DFT results

When TaNb2S3Se3 (Cm) is calculated with rev-vdW-DF2, the mean distance from the Nb site to its 6 nearest neighbours is 2.555 Å.

We ran r²SCAN on Nb2As2P (Cm) and found that its mean distance from the Nb site to its 6 nearest neighbours is 2.583 Å.

When ZrW2NbC4 (C2/m) is calculated with r²SCAN, the mean distance from the Nb site to its 6 nearest neighbours is 2.244 Å.

We ran r²SCAN on Hf2ZrNbO8 (C2/m) and found that its mean distance from the Nb site to its 6 nearest neighbours is 2.051 Å.

When NbCr3C2N2 (C2/m) is calculated with r²SCAN, the mean distance from the Nb site to its 6 nearest neighbours is 2.161 Å.

When NbPt2Se6 (C2/m) is calculated with r²SCAN+D3(BJ), the mean distance from the Nb site to its 6 nearest neighbours is 2.602 Å.

We ran r²SCAN+D3(BJ) on W2NbSe6 (Cm) and found that its mean distance from the Nb site to its 6 nearest neighbours is 2.576 Å.

When NbPt2SSe5 (Cm) is calculated with r²SCAN+D3(BJ), the mean distance from the Nb site to its 6 nearest neighbours is 2.571 Å.

We ran r²SCAN+rVV10 on SnNbSe4 (C2/m) and found that its mean distance from the Nb site to its 6 nearest neighbours is 2.613 Å.

We ran r²SCAN on Nb3SnO8 (P2) and found that its mean distance from the Nb site to its 6 nearest neighbours is 2.047 Å.

We ran r²SCAN on HfSn2NbS8 (C2/m) and found that its mean distance from the Nb site to its 6 nearest neighbours is 2.485 Å.

We ran HSE06 on BaSrLaNbO6 (Cm) and found that its mean distance from the Nb site to its 6 nearest neighbours is 1.995 Å.

We ran r²SCAN on Mg2Nb3O8 (C2/m) and found that its mean distance from the Nb site to its 6 nearest neighbours is 2.063 Å.

We ran r²SCAN on WMo2NbO8 (P2/m) and found that its mean distance from the Nb site to its 6 nearest neighbours is 2.044 Å.

When NbSn3S5Se3 (Cm) is calculated with r²SCAN, the mean distance from the Nb site to its 6 nearest neighbours is 2.540 Å.

When Zr3Nb2Se10 (C2/m) is calculated with r²SCAN+D3(BJ), the mean distance from the Nb site to its 6 nearest neighbours is 2.625 Å.